Y3FeAl3Ge2 (P-62m) / r2SCAN / shear modulus: 72 GPa / modulus of elasticity: 170 GPa
CaPd2Si2 (I4/mmm) / r2SCAN / shear modulus: 47 GPa / modulus of elasticity: 123 GPa
Mg2CdAs2 (Cm) / r2SCAN+rVV10 / shear modulus: 16 GPa / modulus of elasticity: 45 GPa
V2Os3Be (P-3m1), no spin / r2SCAN / shear modulus: 159 GPa / modulus of elasticity: 406 GPa
PdAuGa4 (R-3m) / r2SCAN / shear modulus: 17 GPa / modulus of elasticity: 48 GPa
CsCd2Zn2Sb3 (P6_3/mmc) / r2SCAN+rVV10 / shear modulus: 16 GPa / modulus of elasticity: 42 GPa
ScIrF6 (Fm-3m) / r2SCAN / shear modulus: 40 GPa / modulus of elasticity: 107 GPa
MnBO3 (C2/c) / r2SCAN+U / shear modulus: 67 GPa / modulus of elasticity: 177 GPa
Tl3InAs2 (P-1) / r2SCAN+rVV10 / shear modulus: 11 GPa / modulus of elasticity: 30 GPa
EuSbO4 (C2/c) / r2SCAN / shear modulus: 75 GPa / modulus of elasticity: 191 GPa
CsNa2H3 (Immm) / r2SCAN / shear modulus: 10.8 GPa / modulus of elasticity: 27 GPa
LuZnGa (P6_3mc) / r2SCAN / shear modulus: 69.8 GPa / modulus of elasticity: 165 GPa
Ti2Ta3Al2C3 (R-3m) / r2SCAN / shear modulus: 148 GPa / modulus of elasticity: 354 GPa
CsAuC2 (P4/mmm) / r2SCAN+rVV10 / shear modulus: 16 GPa / modulus of elasticity: 41 GPa
Mg3ZrCu2Hg2 (P4mm) / r2SCAN / shear modulus: 36.3 GPa / modulus of elasticity: 94 GPa
Sc2S3 (discandium trisulfide) (Fddd), no spin / r2SCAN / shear modulus: 42 GPa / modulus of elasticity: 102 GPa
Ru2HfSi (I4/mmm), no spin / PBE / shear modulus: 106 GPa / modulus of elasticity: 275 GPa
HgSi2O4Cl2 (R-3m) / r2SCAN+rVV10 / shear modulus: 14 GPa / modulus of elasticity: 37 GPa
Cu2AsO4 (I-42m) / r2SCAN / shear modulus: 28 GPa / modulus of elasticity: 74 GPa
Cu2PtCl6 (C2/m) / r2SCAN+rVV10 / shear modulus: 8 GPa / modulus of elasticity: 22 GPa
BaAl2GeSi (I4mm) / r2SCAN / shear modulus: 24 GPa / modulus of elasticity: 62 GPa
ThBr2F2 (Cmcm) / r2SCAN+rVV10 / shear modulus: 18.3 GPa / modulus of elasticity: 47.2 GPa
Hf6IrPbBi (P-6) / r2SCAN / shear modulus: 57 GPa / modulus of elasticity: 149 GPa
Sc2Cu2Be15 (C2/m) / PBE / shear modulus: 103 GPa / modulus of elasticity: 238 GPa